Simulation summary

CrMn₅Fe₂ intermetallic (I4/mmm); r2SCAN; interband contribution to ε2 at 3 eV: 18; interband contribution to ε2 at 5 eV: 7.6
ScHf₃Pt₄ intermetallic (Pm); r2SCAN; bulk elastic modulus: 172 GPa
Sr₂TbInS₅ (strontium terbium indium sulfide) (Cmc2₁); r2SCAN; n-type DOS effective mass: 0.46 mₑ; effective density of states at the conduction band edge at 300 K: 7.7e+18 cm^-3; energy offset of the second conduction band from the first: 0.24 eV; effective hole mass: 1.6 mₑ; valence-band density-of-states effective mass: 1.6 mₑ; effective density of states in the valence band at 300 K: 4.9e+19 cm^-3
Tc₈N (technetium nitride) (P3̄m1); r2SCAN; worst-axis resistivity scaling figure of merit ρ0 × λ: 9.45 ×10⁻¹⁶ Ω m²
Rb₂Ac₂ZrS₆ (rubidium actinium zirconium sulfide) (C2/m); r2SCAN+rVV10; effective mass of holes at 2° to the a-axis: 2.6 mₑ; b-axis hole mass mh,b: 3.3 mₑ; hole effective mass at 2° from the c* axis: 9.2 mₑ
Ce₃MnGaS₇ (cerium manganese gallium sulfide) (P6₃); r2SCAN; mass density: 4.73 g/cm3
CaYNi₈C₂ (calcium yttrium nickel carbide) (P6/mmm); r2SCAN; real relative permittivity (n² − k²) at 633 nm: -2.0; ε″(633 nm): 22
Cs4RbK3Cl8 (R-3m); r2SCAN+rVV10; mean net atomic charge of Cs from Bader analysis: 0.85 e; mean net atomic charge of Rb from Bader analysis: 0.85 e; mean net atomic charge of K from Bader analysis: 0.86 e; mean net atomic charge of Cl from Bader analysis: -0.85 e
Ba₂YMnTe₅ (barium yttrium manganese telluride) (Cmc2₁); r2SCAN+rVV10; heat of formation: -1.52 eV/atom
Co₂Pt intermetallic (Immm); r2SCAN; closest Co–Co contact distance: 2.52 Å; minimum cobalt–platinum bond distance d_min: 2.58 Å
Ta₂WSeS₅ (Cm); r2SCAN+rVV10; ⟨V_Bader⟩(Ta): 12.5 Å³; ⟨V_Bader⟩(W): 13.7 Å³; ⟨V_Bader⟩(Se): 24.6 Å³; ⟨V_Bader⟩(S): 22.3 Å³
MgHf₅Rh₆ intermetallic (Immm); r2SCAN; interband contribution to ε2 at 3 eV: 11; interband contribution to ε2 at 5 eV: 13
Na₂CuMgBr₅ (sodium copper magnesium bromide) (Cmc2₁); r2SCAN+rVV10 shifted to the HSE06 gap; refractive index along the a axis at 589 nm: 1.86; index of refraction along b at a wavelength of 589 nm: 1.85; nc(589 nm): 1.85
C₄H₇O₃N (Pc); r2SCAN+rVV10; 2p-projected electron count per C site in the occupied bands: 2.5; normalized first moment of the occupied C 2p projected density of states about the VBM: -4.65 eV; 1s-projected electron count per H site in the occupied bands: 0.6; normalized first moment of the occupied H 1s projected density of states about the VBM: -5.37 eV; 2p-projected electron count per O site in the occupied bands: 4.7; normalized first moment of the occupied O 2p projected density of states about the VBM: -3.01 eV
AgInSnSe4 (I-4); r2SCAN+rVV10; theoretical minimum direct band gap with spin-orbit coupling: 0.97 eV
InTi₂F₈ (indium titanium fluoride) (Immm); r2SCAN+U; spin polarization of the current: 100 %
Y₂SiO₅ (yttrium oxyorthosilicate) (Pnma); r2SCAN; ⟨V_Bader⟩(Y): 12.2 Å³; ⟨V_Bader⟩(Si): 2.8 Å³; ⟨V_Bader⟩(O): 14.3 Å³
NaYZrS₄ (sodium yttrium zirconium sulfide) (P2/m); r2SCAN; n-type DOS effective mass: 1.1 mₑ; effective density of states at the conduction band edge at 300 K: 2.9e+19 cm^-3; energy offset of the second conduction band from the first: 0.97 eV; effective hole mass: 0.76 mₑ; valence-band density-of-states effective mass: 1.6 mₑ; effective density of states in the valence band at 300 K: 5.3e+19 cm^-3
AgSn2BrCl4 (C2/m); r2SCAN+rVV10 shifted to the HSE06 gap; 589 nm refractive index for polarization 28° off the c-axis: 2.35; refractive index n at 49° from [100] (λ = 589 nm): 2.56; index of refraction along b at a wavelength of 589 nm: 2.57
Cs₃PbZn₂F₉ (cesium lead zinc fluoride) (P3̄m1); r2SCAN shifted to the HSE06 gap + SOC; photon energy at which the direct absorption coefficient reaches 1 μm⁻¹: 5.65 eV; theoretical optical absorption onset relative to Eg: 0.51 eV; photon energy at which the direct absorption coefficient reaches 10 μm⁻¹: 5.65 eV; direct absorption coefficient at 589 nm: 0.00 per μm; ideal solar cell efficiency for a 0.5 μm thick absorber with direct absorption only: 0.0 %
C₁₄H₁₅N₅S₂ (P1̄); r2SCAN+rVV10 shifted to the HSE06 gap; photon energy at which the direct absorption coefficient reaches 1 μm⁻¹: 3.00 eV; theoretical optical absorption onset relative to Eg: 0.04 eV; photon energy at which the direct absorption coefficient reaches 10 μm⁻¹: 3.04 eV; direct absorption coefficient at 589 nm: 0.00 per μm; ideal solar cell efficiency for a 0.5 μm thick absorber with direct absorption only: 4.0 %
AcHfIrO6 (P312); r2SCAN; Ir spin moment magnitude (with SOC): 0.76 Bohr magnetons
Zr₅Fe₃ intermetallic (P4/mmm); r2SCAN; unscreened Drude plasma frequency ħω_p: 3.60 eV; minimum principal-axis bare plasma energy ħω_p,min: 3.10 eV; lowest plasmon energy: 17.07 eV; −ε1/ε2 at 633 nm: 0.12; total solar absorptance of an opaque surface: 40 %; visible light transmittance of a 10 nm film: 22 %
Y₃Fe₄CmO₁₂ (Pm); r2SCAN+U; heat of formation: -2.83 eV/atom